Crystal	Symmetry	System	Functional	Remark	Result
wurtzite AlN	P63mc	Ca on Al's site next to Ga on Al's site, charge 0, spin 1/2, about C1 symmetry, nucleus: Al with 4 N at 1.87 to 1.90 Å, 4.51 Å from the atom with the most spin	HSE06	rough, as it's sensitive to the k-mesh; the isotropic part lacks core polarization	²⁷Al Fermi contact coupling A_iso 3.11 MHz; axial part b of the aluminum-27 hyperfine interaction (A∥ = A_iso + 2b) 1.63 MHz
a-TiSi2O6	-	one Ne atom, at one cell's bottleneck, in a ring of 3 Ti, 3 Si and 6 O atoms, centred 2.17 Å from the nearest atom of the undisturbed glass, closest contact Ne to O 2.45 Å	transition-state theory on r²SCAN+rVV10	not checked against measurements; a learned potential made the glass; uncertain by an order of magnitude or more; a real film may be far more permeable	log10 permeability coefficient (mol m⁻¹ s⁻¹ Pa⁻¹) for that cell at 25 °C, dilute gas -21.5; log10 permeability coefficient (mol m⁻¹ s⁻¹ Pa⁻¹) for that cell at 200 °C, dilute gas -18.7; log10 permeability coefficient (mol m⁻¹ s⁻¹ Pa⁻¹) for that cell at 400 °C, dilute gas -17.2; log10 permeability coefficient (mol m⁻¹ s⁻¹ Pa⁻¹) for that cell at 900 °C, dilute gas -15.7
the gas-phase oxygen transfer RuCl2(CO)2 + N2O → RuOCl2(CO)2 + N2	-	-	transition-state theory with Eckart tunneling on PW6B95-D3(BJ)//ωB97X-D3(BJ)	the same calculation in ωB97M-V missed its lab check on rates; a far lower saddle may exist	decadic logarithm of the reaction rate constant in cm³ per molecule per second at 100 °C in the high-pressure limit -27.4; decadic logarithm of the reaction rate constant in cm³ per molecule per second at 200 °C in the high-pressure limit -24.3; decadic logarithm of the reaction rate constant in cm³ per molecule per second at 300 °C in the high-pressure limit -22.3; decadic logarithm of the reaction rate constant in cm³ per molecule per second at 400 °C in the high-pressure limit -20.9
surface reaction SiH2Cl2_ad → SiHCl2_ad + H_ad on Si-terminated CoSi2(111) in the presence of 5.4 coadsorbed Co per nm²	-	1.12 nm² of surface per periodic cell	harmonic transition-state theory on RPBE//rev-vdW-DF2	an adsorbed state may be short-lived; it may split as it lands	log10 of the forward rate constant in s⁻¹ at 200 °C 12.8; log10 of the forward rate constant in s⁻¹ at 300 °C 12.8; log10 of the forward rate constant in s⁻¹ at 400 °C 12.8
NTa	P-6m2	one Ar atom captured by the N monovacancy, Ar coordinated by 6 Ta and 8 N	r2SCAN	-	ħω_min of the three Ar normal modes (frozen host) 46 meV; second-lowest of the three local vibrational mode energies of Ar (host atoms fixed) 46 meV; highest vibrational mode energy ħω of Ar (host atoms fixed) 49 meV
one Ar atom on free-standing graphene with a Stone-Wales defect	-	-	rev-vdW-DF2 on r²SCAN+rVV10 geometries	r2SCAN+rVV10 missed its lab check on the few such cases measured	E(physisorbed system) − E(clean surface) − E(free adsorbate) -0.099 eV
an O vacancy with 2 N in place of 2 O beside it near the interface of amorphous SiO2 on amorphous InGaZnO4	-	6.4 Å into the amorphous InGaZnO4 from interface 1	HSE06	one site in one model; the glass itself may hold the carrier; the defect moves or rebonds away from this site; an unsure charge correction; this method missed its lab check	ε(+6/+5) − E_VBM, a-InGaZnO4 2.02 eV
isolated Ni adatom at the A-type step (square microfacet) of Rh(111)	-	-	RPBE	the same calculation in r2SCAN+rVV10 missed its lab check on metal adatoms	adsorption energy at the step foot, relative to the free atom (negative = bound) -4.034 eV
the reactant complex of the gas-phase reaction HfCp2Cl2 + Si(NH2)4 → Hf(NH2)CpCl2 + Si(NH2)3(cyclo[CHCHCHCHCH])	-	singlet; second reactant: a molecular model of an amino group; surface modeled: silicon nitride	ωB97X-D3(BJ)	-	r(Hf–C) of the scissile bond 2.48 Å; Mayer bond order of the Hf–C bond broken in the reaction 1.90; r(Si–N) of the scissile bond 1.80 Å; Mayer bond order of the Si–N bond broken in the reaction 0.92; d(Hf–N) for the bond formed by the reaction 2.38 Å; Hf-N Mayer bond order (bond formed by the reaction) 0.51
anatase TiO2(001) with 4.7 terminal OH groups per nm², hydroxylated	-	etch step *Ti + *OH + HI(g) → *Ti-I + H2O(g) (HI turning OH into H2O), simulation cell with a 1.28 nm² cross-section parallel to the surface	HSE06-D3(BJ)//r²SCAN+rVV10	not checked against measurements	binding energy of the reactant on the surface before reaction (negative if bound) -0.46 eV; reaction energy from the separated reactants to the separated products 1.12 eV; E_rxn at the best site found, isolated reactants to isolated products -0.11 eV; reaction energy from the separated reactants to the adsorbed products, before desorption -0.71 eV
the reaction Al(CH2CHCH2)(C2H5)* → Al(C2H5)* + CH2CHCH2* on Al-terminated NiAl(100)	-	-	harmonic transition-state theory on rev-vdW-DF2	this method missed its lab check on barriers	log10 of the forward rate constant in s⁻¹ at 200 °C 10.9; log10 of the forward rate constant in s⁻¹ at 300 °C 11.2; log10 of the forward rate constant in s⁻¹ at 400 °C 11.4; 300 °C reverse rate constant per site at unit coverages, log10(k/s⁻¹) 4.7
low-density a-InGaZnO4 (ρ = 5.53 g/cm³)	-	O atom (neighbours Ga at 1.86 Å (which has 5 O), Zn at 2.08 Å (5 O), In at 2.25 Å (5 O); 3.36 Å from the defect) at an O vacancy with one H 3.2 Å away (charge -1; as H on metal; the missing O was bonded to 3 In and 1 Ga; the metals nearest to the vacant site are Zn at 1.4 Å, In at 1.8 Å, In at 2.3 Å, Ga at 3.0 Å and Ga at 3.5 Å)	HSE06 on r²SCAN geometries	such values missed their lab check; a learned potential made the glass; metals trap two of the electrons, and in HSE06 such forms are almost never as stable as charge +1; includes a lasting rearrangement of the glass	¹⁷O quadrupole coupling C_Q (eQV_zz/h) 5.28 MHz; electric field gradient asymmetry parameter 0.78
alpha-quartz SiO2	P3221	Mg on Si's site next to interstitial Cu, charge +2, spin 3/2, about C1 symmetry, nucleus: O with 1 Si at 1.68 Å and 1 Mg at 1.93 Å, 3.18 Å from the atom with the most spin	HSE06	-	smallest-magnitude principal value of the ¹⁷O hyperfine tensor 28.1 MHz; oxygen-17 hyperfine interaction tensor eigenvalue with the middle absolute value 28.3 MHz; largest-magnitude principal value of the ¹⁷O hyperfine tensor -100 MHz; A_iso^core(¹⁷O) 35.6 MHz
the reaction Co(CO)3(NO)* → Co(CO)2(NO)* + CO* on Co/Si-terminated CoSi(100) precovered with 5.1 CH3 per nm²	-	1.17 nm² cell	harmonic transition-state theory on RPBE//rev-vdW-DF2	the surface itself rearranges; the layer rearranges into a higher form than its reference, and a lower one may exist; an adsorbed state may be short-lived; the barrier may be too high, as the path starts above the reactants' lowest state; may be too fast, as any rise to the separated fragments isn't counted; the reactant is unbound in this method, so this means little	log10 of the forward rate constant in s⁻¹ at 200 °C 4.2; log10 of the forward rate constant in s⁻¹ at 300 °C 5.6; log10 of the forward rate constant in s⁻¹ at 400 °C 6.6
non-crystalline SiO2 with 1 mol of OH per 6 mol of Si (simulation cell Si36O75H6)	-	reaction Si-O + H2S → Si-SH + H-O of one molecule with one Si-O bond, at a typical Si–O–Si linkage of 172°, breaking bond 1.59 Å, target Si bonded to 4 O, leaving O to 2 Si	rev-vdW-DF2 on r²SCAN+rVV10 geometries	not checked against measurements; the glass is a bond-switching model	reactant complex energy with respect to the isolated molecule and the empty glass 0.33 eV
COOH* on cod-precovered Ru(0001) (1.3 cod/nm²)	-	1.59 nm² cell, cod: 1,5-cyclooctadiene	rev-vdW-DF2	-	shortest adsorbate-to-substrate O–Ru bond distance 2.18 Å; shortest adsorbate-to-substrate C–Ru bond distance 2.02 Å; maximum O-C bond length within the adsorbate 1.35 Å; internal O-H bond length of the adsorbate 0.98 Å
Al(N(CH3)2)2 adsorbed on Al-terminated θ-CuAl2(001) precovered with 13.7 O per nm²	-	1.46 nm² of surface per periodic cell	RPBE//rev-vdW-DF2	the same calculation in rev-vdW-DF2 missed its lab check on clean surfaces; the surface itself rearranges; the layer rearranges into a lower form than its reference; may include a further rebuilding of the surface	formation energy referenced to solid Al and gas-phase CH4, NH3 and H2 2.82 eV; change in adsorbate binding energy from the clean surface (positive = weakened, negative = strengthened) -0.73 eV
amorphous Ga-Zn mixed oxide with a molar Ga-to-Zn ratio of 1:5	-	O atom (bonded to 4 Zn; 3.51 Å from the defect) at interstitial H (charge -1; as a hydroxyl; nearest metals Zn at 2.4 Å, Ga at 2.4 Å, Zn at 2.5 Å, Zn at 2.7 Å and Zn at 2.7 Å)	r2SCAN	such values missed their lab check; a learned potential made the glass; metals trap two of the electrons, and in HSE06 such forms are almost never as stable as charge +1; includes a lasting rearrangement of the glass	¹⁷O quadrupole coupling C_Q (eQV_zz/h) -1.91 MHz; electric field gradient asymmetry parameter 0.55
amorphous Ga-Zn mixed oxide with a molar Ga-to-Zn ratio of 2:1	-	O atom (neighbours Ga at 1.84 Å (which has 4 O), Ga at 1.87 Å (4 O), Ga at 1.95 Å (5 O)), defect-free, melt-quenched sample 4, broadened by 1 eV, energy scale aligned to the experimental peak of ZnO	r²SCAN with half a core hole	not checked against measurements; a learned potential made the glass	O K-edge absorption intensity at the top of peak 1 of 4 (as a cross section) 0.95 Mb; peak absorption cross section at the oxygen K edge (2nd peak out of 4) 0.97 Mb; O K-edge NEXAFS cross section at the 3rd of 4 maxima 1.31 Mb; O K-edge absorption cross section at the 4th of 4 peaks 0.44 Mb
Cs single atom on defective free-standing 1H-WSe2 monolayer with a four-atom vacancy (1 W + 3 neighbouring Se) cut from the upper side	-	-	r²SCAN+rVV10	this method missed its lab check; the saddle is unconfirmed	energy at the penetration transition state, referenced to the free atom 1.31 eV; ΔE_TS for passing through the sheet (ref. bulk Cs) 2.09 eV; energy of the penetration transition state referenced to the adatom on the pristine sheet 2.77 eV
alpha-Al2O3	R-3c	Co on Al's site, charge -2, spin 1, about C3 symmetry, nucleus: Al with 6 O at 1.78 to 2.00 Å, 3.56 Å from the atom with the most spin, mean of 3 alike	HSE06	the isotropic part lacks core polarization	²⁷Al principal hyperfine constant A_ii (smallest in magnitude) 0.17 MHz; intermediate-magnitude principal value of the ²⁷Al hyperfine tensor 0.49 MHz; ²⁷Al principal hyperfine constant A_ii (largest in magnitude) 1.60 MHz
gaseous RhCp(NH3)	-	name: ammine(cyclopentadienyl)rhodium	G0W0@ωB97X-D3(BJ)//ωB97X-D3(BJ)	not checked against measurements	negative of the energy of occupied level 19 relative to vacuum, counted from the highest, degenerate levels grouped 29.0 eV
Ru2Al3	I4/mmm	Os2Al3-type structure, in shear on (010) along [100], other stresses relaxed	RPBE	-	τ_true(γ = 21%) 19.6 GPa
monoclinic HfO2	P21/c	Lu on Hf's site next to Nb on Hf's site, charge 0	r2SCAN	such values missed their lab check	initial-state chemical shift of the oxygen 1s binding energy, referenced to the perfect lattice, for the atom with the higher value of 2 distinct kinds lying 2.9 Å from the centre of the defect 0.09 eV; initial-state chemical shift of the oxygen 1s binding energy for one atom 3.0 Å from the centre of the defect, referenced to the perfect lattice 0.31 eV; initial-state chemical shift of the oxygen 1s binding energy for one atom 3.3 Å from the centre of the defect, referenced to the perfect lattice -0.26 eV; initial-state chemical shift of the oxygen 1s binding energy for one atom 3.7 Å from the centre of the defect, referenced to the perfect lattice 0.23 eV; initial-state chemical shift of the oxygen 1s binding energy for one atom 3.8 Å from the centre of the defect, referenced to the perfect lattice -0.22 eV; initial-state chemical shift of the oxygen 1s binding energy for one atom 4.0 Å from the centre of the defect, referenced to the perfect lattice 0.33 eV
4H-SiC	P63mc	Be on Si's site next to F on C's site, in its lowest form at each charge	DD-r²SCAN	not checked against measurements	relaxation volume (charge state +1, electron reservoir at the VBM) 1.4 Å3; trace of the relaxation volume tensor for q = +1, E_F at the CBM 1.9 Å3; dE_f/dε_∥ ((001) biaxial strain, tension positive, charge state +1, E_F = E_VBM) -57 meV/%; strain derivative of the defect formation energy for uniaxial stress along [100] (tensile strain positive), charge state +1, E_F at the VBM, minimum over defect orientations -38 meV/%; maximum strain derivative of the defect formation energy over orientations, uniaxial tension along [100], charge state +1, Fermi level at the VBM 8 meV/%
BN	F-43m	carbon substituting for boron paired with hydrogen at an interstitial site, charge -2, C1 but nearly Cs symmetry, local vibrational mode: the 2nd highest of 3, a bend or wag of H across its bond to C	PBEsol at r²SCAN's lattice	-	wave number within the harmonic approximation 1565 cm⁻¹
zinc-blende InP	F-43m	silicon substituting for phosphorus, charge 0, spin 1/2, about Cs symmetry, nucleus: In with 3 P at 2.54 to 2.56 Å and 1 Si at 2.65 Å, 2.65 Å from the atom with the most spin	HSE06	sensitive to the k-mesh; rough, as it's sensitive to the k-mesh; the isotropic part lacks core polarization	A_iso(¹¹⁵In) -31.7 MHz; axial component of the ¹¹⁵In hyperfine tensor, (A∥ − a_iso)/2 60.8 MHz
amorphous In-Zn mixed oxide with a molar In-to-Zn ratio of 2:1	-	O atom (neighbours Zn at 1.86 Å (which has 4 O), In at 2.09 Å (5 O), In at 2.09 Å (6 O)), defect-free, melt-quenched sample 6, broadened by 1 eV, energy scale aligned to the experimental peak of ZnO	r²SCAN with a full core hole	such values missed their lab check; a learned potential made the glass	onset energy of the oxygen K-edge NEXAFS spectrum at the 0.25 Mb level 531.26 eV; absorption-weighted mean photon energy ⟨E⟩ at the O K edge from 528 to 548 eV 538.61 eV; O K-edge NEXAFS peak position (1st of 4) 534.3 eV; absorption peak position E_peak at the O K edge (peak 2 of 4) 537.9 eV; energy of the 3rd of 4 absorption maxima at the oxygen K edge 540.0 eV; X-ray absorption peak energy E_p (O K edge, 4th of 4 peaks) 544.2 eV
alpha-GaN	-	iron substituting for gallium paired with zinc substituting for gallium, overall spin moment 4 μB when the defect charge is 0, 5 μB when it is -1, metastable arrangement when it is 0	HISS	this method missed its lab check	charge-state transition level (-1/0) referenced to the VBM 0.79 eV; charge-state transition level (-1/0) under the CBM 3.27 eV
aqueous oxidation of the Ge-Ge bond of Ge(OH)2-Ge on an edge of a ten-atom cage cut from germanium and capped with H, as on a (100) face (a cluster model of germanium) by HO2⁻	-	3 additional explicit water molecules, 1 M etchant, stepwise oxidation	PBE0-D3(BJ)/SMD//B3LYP-D4	this method missed its lab check; the change with temperature is unreliable; ωB97M-V's barriers for Ge and SiGe are far above those from measured etch rates	log10 of the per-bond transition state theory rate in s⁻¹ at 80 °C in 1 M etchant 3.2
Ta	Im-3m	interstitial beryllium diffusion	PBEsol on r²SCAN geometries	the same calculation in r2SCAN missed its lab check	maximum saddle-point energy along the path, referenced to the guest atom on a substitutional site 1.90 eV
Au(111) clean surface	-	reaction SiH4 → SiH3* + H* (dissociative adsorption), cell cross-section 1.16 nm² parallel to the surface	transition-state theory on RPBE//r²SCAN+rVV10	r2SCAN+rVV10 missed its lab check on barriers	log10 of the reaction rate per free site in s⁻¹ from the gas at 1 Torr and 100 °C -10.9; log10 of the reaction rate per free site in s⁻¹ from the gas at 1 Torr and 200 °C -7.9; log10 of the reaction rate per free site in s⁻¹ from the gas at 1 Torr and 300 °C -6.0; log10 of the reaction rate per free site in s⁻¹ from the gas at 1 Torr and 400 °C -4.6